Simulation summary

[DFT-PBEsol] Hf4ZrSnN8 (Amm2, No. 38): average volume per atom = 11.9 Å^3/atom